{"compound": "cubic CaF2", "system": "diffusion of interstitial Cu, path: the lowest for long-range travel, charge +2", "method": "r2SCAN", "remark": "a rival form or path lies close; the supercell may bias an open shell's anisotropy; not checked against measurements", "lowest principal component of the activation elastic dipole tensor, transition state minus the orientation average of the ground state (positive if the crystal expands) [eV]": 1.5, "intermediate principal value of the saddle-point elastic dipole tensor relative to the orientation-averaged ground state (positive = expansive) [eV]": 6.8, "largest principal value of the saddle-point elastic dipole tensor relative to the orientationally averaged ground-state dipole tensor (positive for lattice expansion) [eV]": 11.5}
{"compound": "anatase TiO2", "space_group": "I41/amd", "system": "vacancy-mediated S diffusion on the O sublattice, path: the lowest for long-range travel, charge +2", "method": "PBEsol", "remark": "a rival form or path lies close; not checked against measurements", "lowest principal component of the activation elastic dipole tensor, transition state minus the orientation average of the ground state (positive if the crystal expands) [eV]": -3.2, "intermediate principal value of the saddle-point elastic dipole tensor relative to the orientation-averaged ground state (positive = expansive) [eV]": 4.4, "largest principal value of the saddle-point elastic dipole tensor relative to the orientationally averaged ground-state dipole tensor (positive for lattice expansion) [eV]": 7.3}
{"compound": "hexagonal La2O3", "space_group": "P-3m1", "system": "vacancy-mediated Ca diffusion on the La sublattice, path: the lowest for long-range travel within one plane, charge -4", "method": "PBEsol", "remark": "the pair may not be bound; a rival form or path lies close; not checked against measurements", "lowest principal component of the activation elastic dipole tensor, transition state minus the orientation average of the ground state (positive if the crystal expands) [eV]": 0.3, "intermediate principal value of the saddle-point elastic dipole tensor relative to the orientation-averaged ground state (positive = expansive) [eV]": 5.7, "largest principal value of the saddle-point elastic dipole tensor relative to the orientationally averaged ground-state dipole tensor (positive for lattice expansion) [eV]": 16.8}
{"compound": "alpha-quartz GeO2", "space_group": "P3121", "system": "diffusion of interstitial Ca, path: the lowest for long-range travel along one line, charge +2", "method": "PBEsol", "remark": "not checked against measurements", "lowest principal component of the activation elastic dipole tensor, transition state minus the orientation average of the ground state (positive if the crystal expands) [eV]": -4.4, "intermediate principal value of the saddle-point elastic dipole tensor relative to the orientation-averaged ground state (positive = expansive) [eV]": -0.8, "largest principal value of the saddle-point elastic dipole tensor relative to the orientationally averaged ground-state dipole tensor (positive for lattice expansion) [eV]": 5.0}
{"compound": "rutile SnO2", "space_group": "P42/mnm", "system": "Ag migration by the interstitial mechanism, path: the lowest for long-range travel along one line, charge +2", "method": "PBEsol", "remark": "the supercell may bias an open shell's anisotropy; not checked against measurements", "lowest principal component of the activation elastic dipole tensor, transition state minus the orientation average of the ground state (positive if the crystal expands) [eV]": -1.8, "intermediate principal value of the saddle-point elastic dipole tensor relative to the orientation-averaged ground state (positive = expansive) [eV]": -0.6, "largest principal value of the saddle-point elastic dipole tensor relative to the orientationally averaged ground-state dipole tensor (positive for lattice expansion) [eV]": -0.6}
{"compound": "cubic BAs", "space_group": "F-43m", "system": "Ge migration by the vacancy mechanism, path: the lowest for long-range travel, on B's site, paired with a vacancy of B, charge -2", "method": "PBEsol", "remark": "not checked against measurements", "lowest principal component of the activation elastic dipole tensor, transition state minus the orientation average of the ground state (positive if the crystal expands) [eV]": -3.3, "intermediate principal value of the saddle-point elastic dipole tensor relative to the orientation-averaged ground state (positive = expansive) [eV]": 1.4, "largest principal value of the saddle-point elastic dipole tensor relative to the orientationally averaged ground-state dipole tensor (positive for lattice expansion) [eV]": 8.4}
{"compound": "GaP (gallium phosphide)", "system": "diffusion of interstitial Be, path: the lowest for long-range travel, charge +2", "method": "PBEsol", "remark": "not checked against measurements", "lowest principal component of the activation elastic dipole tensor, transition state minus the orientation average of the ground state (positive if the crystal expands) [eV]": -2.2, "intermediate principal value of the saddle-point elastic dipole tensor relative to the orientation-averaged ground state (positive = expansive) [eV]": -2.0, "largest principal value of the saddle-point elastic dipole tensor relative to the orientationally averaged ground-state dipole tensor (positive for lattice expansion) [eV]": 1.9}
{"compound": "zircon (ZrSiO4)", "system": "vacancy-mediated N diffusion on the O sublattice, path: the lowest for long-range travel, charge -1", "method": "r2SCAN", "remark": "a rival form or path lies close; not checked against measurements", "lowest principal component of the activation elastic dipole tensor, transition state minus the orientation average of the ground state (positive if the crystal expands) [eV]": 10.1, "intermediate principal value of the saddle-point elastic dipole tensor relative to the orientation-averaged ground state (positive = expansive) [eV]": 13.0, "largest principal value of the saddle-point elastic dipole tensor relative to the orientationally averaged ground-state dipole tensor (positive for lattice expansion) [eV]": 20.3}
{"compound": "zinc-blende InP", "space_group": "F-43m", "system": "Sc migration by the vacancy mechanism, path: the lowest for long-range travel, on In's site, paired with a vacancy of In, charge -3", "method": "PBEsol", "remark": "a rival form or path lies close; the same calculation in r2SCAN missed its lab check", "lowest principal component of the activation elastic dipole tensor, transition state minus the orientation average of the ground state (positive if the crystal expands) [eV]": -3.2, "intermediate principal value of the saddle-point elastic dipole tensor relative to the orientation-averaged ground state (positive = expansive) [eV]": 1.6, "largest principal value of the saddle-point elastic dipole tensor relative to the orientationally averaged ground-state dipole tensor (positive for lattice expansion) [eV]": 4.0}
{"compound": "rhombohedral LaAlO3", "space_group": "R-3c", "system": "S migration by the vacancy mechanism, path: the lowest for long-range travel, on O's site, paired with a vacancy of O, charge +2", "method": "HSE06", "remark": "rough, as the host's stress is far from linear; a rival form or path lies close; an unconfirmed saddle; not checked against measurements", "lowest principal component of the activation elastic dipole tensor, transition state minus the orientation average of the ground state (positive if the crystal expands) [eV]": -13.6, "intermediate principal value of the saddle-point elastic dipole tensor relative to the orientation-averaged ground state (positive = expansive) [eV]": 7.8, "largest principal value of the saddle-point elastic dipole tensor relative to the orientationally averaged ground-state dipole tensor (positive for lattice expansion) [eV]": 14.1}